DFT results

an In vacancy near the interface of HfO2 on In-terminated InAs(001), 6.7 Å into the InAs from interface 2, the lower cation-terminated (001) face of InAs against HfO2, at a site bonded to 4 As
functional: TASK
remark: one site in one model; shallow levels aren't counted; the defect moves or rebonds away from this site
q(E_F = E_VBM), InAs: 1 e
stable charge q at the InAs conduction-band edge Fermi level position: -3 e